[r2SCAN+U] KCe(SO4)2 [P-1]: Ce local moment = 0.96 μ_B
[r2SCAN meta-GGA] VCrMn2 [P4/mmm]: V local moment = -2.13 μ_B, Cr local moment = -2.91 μ_B, Mn local moment = 3.34 μ_B
[r2SCAN meta-GGA] Mn2Co5SiB2 [P4/mbm]: Mn local moment = 3.39 μ_B, Si local moment = -0.07 μ_B, B local moment = -0.12 μ_B
[r2SCAN meta-GGA] MnFeSb [F-43m]: Mn local moment = 3.94 μ_B, Fe local moment = -2.06 μ_B
[r2SCAN+rVV10] AmI3 [R-3]: Am local moment = 6.12 μ_B, I local moment = -0.11 μ_B
[r2SCAN+rVV10] KLiUSe3 [Cmcm]: U local moment = 2.04 μ_B
[r2SCAN+rVV10] Na3LiPu2Se6 [C2/m]: Pu local moment = 4.18 μ_B
[r2SCAN meta-GGA] Li4PaNp3S8 [R-3m]: Pa local moment = 1.06 μ_B, Np local moment = 3.67 μ_B
[r2SCAN meta-GGA] Gd3In [Pm-3m]: Gd local moment = 7.55 μ_B, In local moment = -0.21 μ_B
[r2SCAN meta-GGA] TiNiPd2Pt2 [Pmc21]: Ti local moment = -0.08 μ_B, Ni local moment = 0.45 μ_B
[r2SCAN+U] Ag3CuRh2O6 [C2/m]: Cu local moment = 0.81 μ_B, Rh local moment = 0.14 μ_B
[r2SCAN meta-GGA] La5Rh3Al2 [I213]: Rh local moment = 0.04 μ_B
[r2SCAN meta-GGA] MnNi6Al [P4/mmm]: Mn local moment = 3.51 μ_B, Al local moment = -0.04 μ_B
[r2SCAN+rVV10] C11H10ClCuN3O2 [P-1]: Cu local moment = 0.65 μ_B
[r2SCAN+U] NaAg2MnCl6 [P1]: Mn local moment = 4.46 μ_B
[r2SCAN meta-GGA] Y3CuN [Cmcm]: Cu local moment = 0.04 μ_B
[r2SCAN+rVV10] Li2NpSnBr8 [P-1]: Np local moment = 2.98 μ_B
[r2SCAN meta-GGA] EuCu2SiS4 [I-42m]: Eu local moment = 6.85 μ_B
[r2SCAN meta-GGA] La2AmO5 [C2/c]: Am local moment = 4.54 μ_B
[r2SCAN+rVV10] Ba2Eu2BiAsO [I4mm]: Eu local moment = 6.65 μ_B, Bi local moment = -0.05 μ_B, As local moment = -0.07 μ_B, O local moment = -0.08 μ_B
[r2SCAN+U] CuMoF6 [P-1]: Cu local moment = -0.75 μ_B, Mo local moment = 1.06 μ_B
[r2SCAN+rVV10] C34H28CoN4O10 [P-1]: Co local moment = 2.59 μ_B
[r2SCAN meta-GGA] MnFe2PtN [P4/mmm]: Mn local moment = 3.19 μ_B, Fe local moment = 2.74 μ_B, Pt local moment = 0.42 μ_B
[r2SCAN meta-GGA] LiSrRu2O8 [C2/m]: Ru local moment = 0.58 μ_B
[r2SCAN meta-GGA] Hf2Cr3Co [C2/m]: Hf local moment = -0.18 μ_B, Co local moment = 1.11 μ_B
[r2SCAN meta-GGA] Rb3AmF8 [I4/mmm]: Am local moment = 3.81 μ_B
[r2SCAN meta-GGA] Y2Fe5Co12 [R-3m]: Y local moment = -0.31 μ_B
[r2SCAN meta-GGA] CrAu12Zn3 [P4/mmm]: Cr local moment = 3.89 μ_B
[r2SCAN+rVV10] C12H10Co2O11S2 [C2/c]: Co local moment = 2.56 μ_B
[r2SCAN+rVV10] C22H16Cl4CuS18 [P-1]: Cu local moment = 0.55 μ_B
[r2SCAN meta-GGA] Fe4Ni7Zn [P-1]: Zn local moment = -0.04 μ_B
[r2SCAN+U] monoclinic cerium niobate: Ce local moment = 0.94 μ_B